[r2SCAN+rVV10] M-phase (P21/c) HfO2 (001) film with 4 layers of metal ions and vacuum on both sides, adsorbate density 2 H2O/26 Å² on each face (remark: not checked against measurements): layer-resolved ECoN averaged over both slab faces, cation layer 1 from the surface = 6.7, layer-resolved ECoN averaged over both slab faces, cation layer 2 from the surface = 6.7
[r2SCAN+rVV10] substrate-free Hf0.5Zr0.5O2 film 8 cation layers thick, cut parallel to the (100) plane of the tetragonal P42/nmc crystal, indexed with a = 3.6 Å, b = 3.6 Å, c = 5.2 Å, alternating Hf/Zr planes, -1.5% in-plane biaxial strain, unpassivated (remark: not checked against measurements; the film left that phase as it relaxed, and what it became depends on the search): layer-resolved ECoN averaged over both slab faces, cation layer 1 from the surface = 5.7, layer-resolved ECoN averaged over both slab faces, cation layer 2 from the surface = 6.7, layer-resolved ECoN averaged over both slab faces, cation layer 3 from the surface = 6.5, layer-resolved ECoN averaged over both slab faces, cation layer 4 from the surface = 6.55